Within r²SCAN+rVV10, GeS (Imm2) is found to have an exfoliation energy per unit area of 14.8 meV/Å², an energy per atom required to isolate a layer from the bulk of 59 meV atom⁻¹, an interlayer binding energy for an energetically more favourable stacking of 27.0 meV/Å², an ionization potential of the 2D sheet of 5.33 eV and a monolayer EA of 3.35 eV.

C2H3CuN4S (P2_1/c) was studied in r²SCAN+rVV10, where its exfoliation energy per unit area equals 18.6 meV/Å², its energy per atom required to isolate a layer from the bulk equals 29 meV atom⁻¹, its ionization potential of the 2D sheet equals 4.14 eV and its monolayer EA equals 1.50 eV.

Within r²SCAN+rVV10, the Ba-Sr-Pt compound BaSr3Pt2 (C2/m) is found to have an exfoliation energy per unit area of 39.2 meV/Å², an energy per atom required to isolate a layer from the bulk of 221 meV atom⁻¹, a monolayer DOS at EF of 0.72 per eV per atom, a monolayer WF of 2.66 eV and a net magnetisation M of the isolated layer of 0.62 μB per formula unit.

Within r²SCAN+rVV10, the silver rhodium fluoride AgRh2F12 (P-1) is found to have an exfoliation energy per unit area of 16.5 meV/Å², an energy per atom required to isolate a layer from the bulk of 27 meV atom⁻¹, an ionization potential of the 2D sheet of 8.89 eV and a monolayer EA of 8.81 eV.